r2SCAN gives Ag₅Ca₆Ga in Cmmm, #65 an energy of formation of -0.31 eV/atom.
r²SCAN+rVV10 predicts that CeRb₃Se₈Y₃ in R3̄m, #166 has a distance to the next valence band of 0.00 eV.